DFT results

At the HSE06 level, Ca₅P₈ (space group C2/m) shows a net magnetization of 0.00 μ_B/atom.
According to r2SCAN, double perovskite Sr₂CaMoO₆ has an ε_STH − ε_VBM of 2.14 eV and a stabilisation energy of the self-trapped hole relative to the delocalised hole of 0.884 eV.
At the r2SCAN level, ZrGa26As27 (space group F-43m) shows a density of 5.24 g/cc, a formation energy ΔE_cp relative to the most competing phases of 49 meV per atom, a cohesive energy E_c of 3.34 eV atom⁻¹ and a density of states at the Fermi energy of 0.04 per eV per atom.
At the r2SCAN level, lithium strontium orthosilicate (space group P3₁21) shows an optical dielectric constant calculated with r2SCAN of 2.83.
According to r2SCAN, Ba2ZnF6 (space group I4/mmm) has a density of 5.56 g/cc, a formation energy ΔE_cp relative to the most competing phases of 4 meV per atom and a cohesive energy E_c of 4.87 eV atom⁻¹.
At the HSE06 level, Mg4ZnAl3Cr4S16 (space group P2/m) (remark: the magnetic order is undecided) shows a net magnetization of 0.00 μ_B/atom.
According to r2SCAN, BaGd2Te4 (space group Pnma) has a bulk modulus of 41 GPa.
At the r²SCAN+rVV10 level, antimony triazide(01-15) (space group R-3) shows a surface energy of 0.19 J m-2.
At the the study of doping limits (r²SCAN+rVV10, against HSE06's band edges) level, Ta₃SI₄Cl₃ (space group P3m1) shows an n-type doping limit below the conduction band minimum of 0.33 eV and a p-type doping limit above the VBM of 0.20 eV.
According to r2SCAN, SnIrSe(100) (space group P2₁) has a workfunction of 4.81 eV.
At the r2SCAN level, BiInTa₂O₈(010) (space group P-1) shows a surface energy of 0.89 J m-2.
According to r2SCAN, Y₂Co₃Si(01-12) (space group R-3m) has a surface energy of 1.49 J m-2.
At the r²SCAN+rVV10 level, BaRh2Zn3 (space group Cmcm) (remark: metallic, and in good metals electrons carry most of the heat) shows an average sound velocity v_m of 2.01 km/s, a highest acoustic velocity v_max over all propagation directions of 4.49 km/s, a speed of the slowest acoustic mode in its slowest direction of 1.38 km/s, a polycrystalline acoustic impedance of 31.1 MRayl and a κ_min (Cahill, 300 K) of 0.56 W/mK.
At the r2SCAN level, W6Mo (space group R-3) shows a formation energy from the elements of 0.00 eV atom⁻¹.
At the r²SCAN+rVV10 level, Ga₂BiAs(110) (space group I-42d) shows an ionization energy of 4.61 eV.
According to r²SCAN+rVV10, SrICl (space group Pnma) has a net magnetization of 0.00 μ_B/atom.